Simulation summary

We ran r2SCAN meta-GGA on CaCu2 in Imma and found that its formation enthalpy is -0.09 eV atom⁻¹.

When Ag5Fe3O10Zn2 in C2/m is calculated with PBE+U, the formation enthalpy is -1.06 eV atom⁻¹.

When CaTe2 in Pnnm is calculated with DFT (PBE), the formation enthalpy is -0.98 eV atom⁻¹.

We ran r2SCAN+U on Cu3MnO4 in C2/m and found that its formation enthalpy is -1.14 eV atom⁻¹.